Simulation summary

- Cu<sub>3</sub>AsSe<sub>3</sub>S in Cm: r2SCAN volume 20.5 Å³ per atom
- Cs<sub>4</sub>FeO<sub>3</sub> in P-1: r²SCAN+U+rVV10 volume 25.9 Å³ per atom
- PbCeI<sub>6</sub> in C2/c: r²SCAN+rVV10 volume 44.5 Å³ per atom
- Cu2CoSn3S8 in R-3m: r2SCAN volume 19.4 Å³ per atom
- Y<sub>2</sub>Ni<sub>3</sub>Ge in R-3m: r2SCAN volume 15.9 Å³ per atom
- Sc2NiSi in P21/m: r2SCAN volume 17.5 Å³ per atom
- La2RhZn2 in C2/m: r2SCAN volume 24.4 Å³ per atom
- Ag<sub>2</sub>AlTe<sub>3</sub> in Cc: r²SCAN+rVV10 volume 30.3 Å³ per atom